First-principles data

When the (001) surface of Hf2TiNi2 (space group Immm) (8.4 Å film) is calculated with PBEsol+DMFT, the largest lasting moment of a d shell in the paramagnet is 0.298 μB, the largest instantaneous moment of a d shell is 1.652 μB and the mass enhancement of the quasiparticles is 1.130.

We ran HSE06 on a neutral native Sb interstitial (Sb$_{\mathrm{i}}$) in trigonal CaTlSbCl$_6$ (space group P312, No. 149) (27-atom cell, from the pure elements) (remark: doubtful: it includes the strain energy of another functional's geometry) and found that its formation energy is 2.18 eV.

When a Na substitutional on Cd (Na$_{\mathrm{Cd}}$) (site 3 of 3) in tetragonal CuCd$_6$InO$_8$ (space group P-42m, No. 111) (1 in 12) is calculated with HSE06, the density of states within about 0.4 eV of the Fermi level is 0.044 states/eV per atom, the spin polarisation near the Fermi level is -7.68 %, the net spin moment of the cell is 1.999 μB and the largest spin moment on one atom is 0.757 μB.

When the (110) facet of cubic Y$_2$NiZn (space group Fm-3m, No. 225) (7.3 Å film) is calculated with PBEsol, the work function is 3.38 eV.

When monoclinic Sn$_3$Bi$_6$Sb$_2$As (space group C2/m, No. 12) is calculated with r2SCAN, the density is 8.645 g/cm³, the mean distance to the nearest neighbour is 3.083 Å, the lattice constant a is 7.774 Å, the lattice constant b is 13.26 Å, the lattice constant c is 7.606 Å and the β of the conventional cell is 109.1 °.

When the (001) facet of tetragonal MgCd$_4$O$_5$ (space group I4/m, No. 87) (6.9 Å film) is calculated with HSE12, the electron affinity is 3.67 eV.

We ran r2SCAN+SOC on neutral antisite Rh on the Ru sublattice (Rh$_{\mathrm{Ru}}$) (site 3 of 3) in tetragonal Y$_2$Ru$_3$RhSi$_4$ (space group P-4m2, No. 115) (30-atom cell, from the pure elements) (remark: doubtful: it includes the strain energy of another functional's geometry) and found that its formation energy is -0.47 eV.

We ran PBEsol on the (0001) surface of UPt3 (space group P63/mmc) (5.0 Å film) and found that its mean distance to the nearest neighbour is 2.806 Å, its distance between the film's outermost nuclei is 2.387 Å and its shortest distance between two atoms is 2.797 Å.